{"compound": "HfSSe", "space_group": "P-3m1", "system": "at 2 GPa", "method": "DFT-LDA", "calculated direct gap E_g,dir [eV]": 1.009}